Simulation summary

## monoclinic TiCuTlSe3 in P2_1/m, monoclinic
DFT-PBEsol results
remark: doubtful: the gap is so narrow that the bands may be crossed or inverted
calculated band gap: 0.10 eV

## trigonal La2GeI2 in P-3m1, trigonal, two-dimensional structure, 2L
HSE06+D3(BJ) results
calculated band gap: 0.72 eV

## Sr3Cu2In4 in C2/m, (110) surface, 12.9 Å film
hybrid DFT (HSE06) results
calculated band gap: 0.00 eV

## monoclinic KRbSb2S4 in C2, monoclinic, (100) surface, 19.0-Å-thick slab
HISS results
calculated band gap: 2.69 eV

## orthorhombic ZnAg2Ca3 in Cmmm, orthorhombic, (100) surface, 10.2-Å-thick slab
hybrid DFT (HSE06) results
calculated band gap: 0.00 eV

## SrScP, (100) film, about 10 Å thick (on the ordered crystal's own axes)
optB88-vdW results
calculated band gap: 0.00 eV

## hexagonal Ni2Fe in P-62m, hexagonal
HSE12 results
calculated band gap: 0.00 eV

## VNbO4 in Cmm2, (010) surface, 10.0 Å film
hybrid DFT (HSE06) results
calculated band gap: 0.00 eV